| Compound | Symmetry | System | Functional | Remark | Result |
|---|---|---|---|---|---|
| spinel Ni2GeO4 | - | - | the spin-polarised Bethe-Salpeter equation (on G0W0's levels from HSE06) | - | energy of the lowest d-d exciton by the Bethe-Salpeter equation 0.94 eV |
| monoclinic GdHCl2 | #11 | (101) slab | r²SCAN+rVV10 | perhaps lowered by a distortion | surface energy 0.22 J/m² |